Calculated properties

crystal	space group	case	method	result
rhombohedral BiGeTe₃	R3̄	-	r²SCAN+rVV10	bulk elastic modulus 24 GPa
tetragonal Nb₃PdH₃	P4/mmm	element: H	DFT (PBE)	average H binding energy 0.30 eV per atom; (V_filled − V_empty)/V_empty for H insertion 9.0 %; energy of the fully H-extracted structure relative to competing phases 10 meV atom⁻¹; absolute H-induced volumetric strain relative to the emptied crystal 9.0 %; avg. E_bind(H) 0.30 eV
monoclinic CaFe₂Ge₂	C2/m	-	r2SCAN meta-GGA	formation energy from the elements -0.30 eV per atom
monoclinic hafnium zirconate (HfZrO₄)	P2₁/m	-	r2SCAN meta-GGA	formation energy from the elements -3.67 eV per atom
tetragonal ReCoOsIr₇	P4/nmm	-	r2SCAN meta-GGA	formation energy from the elements -0.05 eV per atom
orthorhombic LaIrGa₂	Cmcm	-	r2SCAN meta-GGA	theoretical Eg 0.00 eV
monoclinic LaYAg₂As₄	Cm	-	r²SCAN+rVV10	theoretical Eg 0.00 eV
Rb7V2F11	I4/mmm	-	r2SCAN meta-GGA	volumetric mass density 3.99 g/cm^3; signed distance to the hull of all other phases (positive above) 11 meV atom⁻¹; atomisation energy per atom 4.20 eV per atom
tetragonal TiMn₂GaN	P4/mmm	-	r2SCAN meta-GGA	volumetric mass density 6.16 g/cm^3; signed distance to the hull of all other phases (positive above) 213 meV atom⁻¹; atomisation energy per atom 4.43 eV per atom; DOS at EF 0.62 per eV per atom
NiB2O4	C2/c	-	r²SCAN+U	largest site-resolved magnetic moment 1.71 Bohr magnetons; spontaneous magnetization 0.00 T; lowest energy among non-FM spin configurations, referenced to FM -7 meV per magnetic atom
orthorhombic Th₂SbON	Cmme	-	HSE06 hybrid DFT	volume 21.0 Å³/atom
tetragonal Mn₂CoH₄Cl	I4mm	-	r²SCAN+rVV10	largest site-resolved magnetic moment 3.68 Bohr magnetons; spontaneous magnetization 0.00 T; lowest energy among non-FM spin configurations, referenced to FM -8.5 meV per magnetic atom
SrSiH2	Pnma	-	r2SCAN meta-GGA	magnetic moment 0.00 μB per atom
SrCaN2	C2/m	-	r2SCAN meta-GGA	magnetic moment 0.00 μB per atom
hexagonal CeRu₃Ge₂	P6/mmm	-	DFT (PBE)	volume 17.3 Å³/atom
(CH5N)(C2N2S3)	P1	-	r²SCAN+D4	volume 14.9 Å³/atom